First-principles data

## Cl-Si(100)(2×1) with one Si-Cl bond on each dimer atom, one impact of a neutral 5 eV F atom, normal incidence, impact parameter 1.91 Å to Si (1.2 Å below the top) and 0.14 Å to another Si (2.5 Å below the top), slab at 0 K, depths below the host's highest atom, negative above it
r²SCAN molecular dynamics results
remark: one trajectory, not a mean
projectile nearest-neighbour distance after 1.2 fs: 3.25 Å
projectile nearest-neighbour distance after 9.7 fs: 2.91 Å
projectile nearest-neighbour distance after 18.1 fs: 2.68 Å
projectile nearest-neighbour distance after 26.6 fs: 2.58 Å
projectile nearest-neighbour distance after 34.9 fs: 2.64 Å
projectile nearest-neighbour distance after 42.9 fs: 2.74 Å

## F at the Σ17 (410)[001] symmetric tilt grain boundary in fcc Cu, occupying Cu lattice sites, 1.26 solutes per nm²
r²SCAN + Landauer transport results
remark: this method missed its lab check on pure metals' clean boundaries; may not be converged
ΔRA relative to the clean boundary: 0.115 fΩ m²
area-specific resistance: 0.245 fΩ m²
R̄: 21.7 %
Landauer G/A: 0.8883 ×10¹⁵ S/m²

## hydroxylated α-Al2O3(0001), with 15.3 bridging OH per nm², C atom (in a molecule with no bond to the surface; bonded to 3 H and C; one of 3 alike) of intact adsorbed (2,4-dimethylpentadienyl)(ethylcyclopentadienyl)ruthenium, coverage 0.73 per nm²
r²SCAN+rVV10 results
d_C-H: 1.09 Å
carbon–carbon bond length: 1.51 Å
vertical distance above the highest heavy atom of the adsorbate-free surface: 5.5 Å

## Si substituting for Ti at the Σ3 (112)[1-10] symmetric tilt grain boundary in rock-salt TiN, 1 solute atom per 0.88 nm²
DFT (PBEsol) results
remark: not checked against measurements
minimum segregation energy over all sites, relative to a substitutional site in bulk TiN (negative if bound): -0.78 eV

## TiAl (P4/mmm), free-standing 0.56 nm diameter [100] nanowire, indices of the four-atom cell, 6 atoms per repeat, as Al3Ti3
PBEsol on rescaled r²SCAN geometries results
remark: not checked against measurements
energy ΔE above the bulk crystalline phase (T = 0 K): 1.698 eV atom⁻¹
excess energy per unit nominal surface area at 0 K: 2.38 J/m2

## interstitially incorporated Mg in amorphous Ti35Al15N50, initially placed in the largest voids and relaxed, averaged over sites
RPBE on r²SCAN geometries results
remark: not checked against measurements; a learned potential made the glass; an estimate, as the glass settled further at some sites
dissolution energy relative to bulk Mg: 0.19 eV

## wurtzite aluminum nitride (P63mc, no. 186), C-for-N substitution complexed with a Mg-for-Al substitution, charge -1, spin 1/2, about C3v symmetry, nucleus: Al with 3 N at 1.89 to 1.92 Å and 1 C at 1.91 Å, 1.91 Å from the atom with the most spin, mean of 3 alike
HSE06 hybrid DFT results
remark: the isotropic part lacks core polarization
isotropic hyperfine parameter a for ²⁷Al: -29.2 MHz
²⁷Al anisotropic hyperfine constant b (A∥ = a + 2b): 1.88 MHz

## amorphous In-Ga oxide (In:Ga = 1:5), O atom (bonded to 3 Ga at 1.87 to 2.05 Å), defect-free, quenched sample 8
HSE06 on r²SCAN geometries results
remark: such values missed their lab check; a learned potential made the glass
¹⁷O NMR quadrupolar coupling parameter C_Q: 5.00 MHz